With r2SCAN+rVV10, we obtain for Th2H2TeS2 [R-3m] a quadrupole coupling size (H) of 0.030 MHz, a highest NQR line (H) of 0.023 MHz, a field gradient Vzz (Te) of 7.07 ×10²¹ V/m², a field gradient's asymmetry (Te) of 0.00, a field gradient Vzz (S) of 0.70 ×10²¹ V/m² and a field gradient's asymmetry (S) of 0.00.